Simulation summary

At the LDA level, GeInPu2 (#123) (remark: not the ground state) shows a volume of 21.5 Å³/atom.